Computed values

rev-vdW-DF2//r2SCAN+rVV10 run on amorphous SiO2 with 4.1 Si-CH3 groups/nm², aniline adsorbed, 1.45 nm² supercell (remark: not checked against measurements; one patch of a glass that a learned potential made; the slab may have a lower form) finished: molecular ΔE_ads (negative for binding) = -0.76 eV
binary-encounter-Bethe (BEB) theory on Hartree-Fock orbitals with an ωB97M-V threshold run on gaseous AsOF2, name: difluorooxoarsenic (remark: not checked against measurements; its ionization threshold is unsure) finished: total electron ionization cross section at 200 eV = 5.10 Å², total electron ionization cross section at 500 eV = 3.31 Å², total electron ionization cross section at 1000 eV = 2.09 Å²